Calculated properties

bare TiN(100) surface, S atom (in FS; bonded to F, and to 2 Ti of the surface) of reacted SF4 (split into FS (on Ti) and 3 × F (on Ti)), surface coverage 0.86 nm⁻² by r2SCAN on r2SCAN+rVV10 geometries (remark: other products may be lower) -> ground-state partial charge on S from Bader analysis 0.12 e, net Bader charge of the core-ionized sulfur atom, core-hole charge included 0.14 e, increase in the adsorbate's Bader electron population with the core hole (an overestimate of the charge transfer) 0.84
bare Cu₂O(111) surface, S atom (in CH3O3S; bonded to 3 O and C; accepting an H bond from O) of reacted MeSO3H (split into CH3O3S (on Cu) and H (on O)), surface coverage 0.81 nm⁻² by r2SCAN on r2SCAN+rVV10 geometries (remark: another termination may be more stable; the surface is metastable, as it has a lower form; includes a rearrangement of the slab; other products may be lower; less sure, as electrons probably drifted into a level that the hole pulls down) -> net Bader charge of the core-ionized sulfur atom, core-hole charge included 2.33 e, increase in the adsorbate's Bader electron population with the core hole (an overestimate of the charge transfer) 0.20
hexagonal gallium mononitride, (Zn(Ga) + S(N)) complex, charge 0, atom: S with 3 Ga at 2.23 to 2.24 Å and 1 Zn at 2.27 Å, part of the defect by r²SCAN -> ground-state q_Bader(S) -1.01 e
4H-carborundum, (S(C) + B(C)) complex, 4H polytype, charge +1, on the C site with 4 Si at 1.89 Å and the C site with 4 Si at 1.88 to 1.90 Å, atom: S with 4 Si at 2.17 to 2.20 Å, part of the defect by r²SCAN -> ground-state q_Bader(S) -1.60 e
2H-WS2 (P63/mmc), Ta on W's site next to a vacancy of S, 2H polytype, at the measured lattice, charge -1, atom: S with 2 W at 2.38 Å and 1 Ta at 2.41 Å, 2.4 Å from the defect by r²SCAN -> ground-state q_Bader(S) -0.76 e, Bader charge difference Δq of S (defective minus pristine crystal) -0.08 e
non-crystalline HfO₂ carrying 6.7 OH per nm² of surface, S atom (bonded to O and 2 Cl) of intact adsorbed SOCl2, surface coverage 0.84 nm⁻² by r2SCAN on r2SCAN+rVV10 geometries (remark: one small patch, and a learned potential made the glass; at best metastable, as a reacted form is lower) -> ground-state partial charge on S from Bader analysis 1.74 e
hydroxylated (11̄02) surface of α-Al₂O₃ with OH coverages of 4.1 nm⁻² (terminal) and 4.1 nm⁻² (bridging), S atom (in SH; bonded to H, and to Al of the surface; accepting an H bond from O) of reacted H2S (split into SH (on Al) and H (on O)), surface coverage 0.82 nm⁻² by r2SCAN on r2SCAN+rVV10 geometries (remark: other products may be lower) -> ground-state partial charge on S from Bader analysis -0.69 e, net Bader charge of the core-ionized sulfur atom, core-hole charge included -0.36 e, increase in the adsorbate's Bader electron population with the core hole (an overestimate of the charge transfer) 0.23
Ru2Al3 (I4/mmm), S migration by the interstitial mechanism, at the highest saddle for diffusion within the (001) plane, S next to 3 Al and 2 Ru, host Al displaced off the lattice sites by r²SCAN -> net Bader charge of sulfur -1.19 e, QTAIM atomic basin volume of S 15.2 Å^3